tetragonal zirconium monosulfide (ZrS) [P4/nmm], -3% equibiaxial strain in (110) by r2SCAN -> mean density of states in a window of roughly ±0.2 eV centred on E_F 0.607 states/eV per atom, average electron speed at the Fermi level 5.051 10⁵ m/s, strain energy 34.70 meV per atom, ⟨σ_∥⟩ (tension positive) -11.13 GPa